Computed values

1. RbCu(SH)2 (space group C2): HSE06 theoretical VBM–CBM gap 3.76 eV
2. Ga18Al17Ge2As35 (space group P1): r2SCAN cell volume per atom 22.9 Å^3/atom
3. Cs10Si4Te3 (space group P-42m): r2SCAN+rVV10 theoretical density 3.81 g/cm3, signed distance to the hull of all other phases (positive above) 40 meV/atom, cohesive energy of the solid 2.75 eV per atom
4. Y3PON4 (space group I4/mcm): r2SCAN cell volume per atom 11.9 Å^3/atom
5. VZn3Ga3 (space group R-3m), (0001) surface: r2SCAN E_surf 1.02 J/m^2
6. Cs6PtGa4S10 (space group P-1): HSE06 theoretical Eg (direct) 3.36 eV, theoretical energy gap including spin-orbit interaction 3.27 eV
7. RbScAl4CTeSe5 (space group Cm): evGW0 from r2SCAN evGW0 direct band gap 2.91 eV
8. BaSr3Be4F16 (space group P1): r2SCAN theoretical density 3.89 g/cm3, signed distance to the hull of all other phases (positive above) 10 meV/atom, cohesive energy of the solid 5.45 eV per atom